Simulation summary

Calculations on P on Si's site with added H near the interface of SiO2 on the polar faces of 4H-SiC (3.2 Å into the 4H-SiC from interface 1, the Si face, (0001), of 4H-SiC against SiO2) with r2SCAN (remark: one site in one model; the passivant doesn't stay bonded at the defect; not checked against measurements) yield a BE vs. free H atom (E$_{F}$ at 4H-SiC VB edge, positive = bound) of 1.06 eV.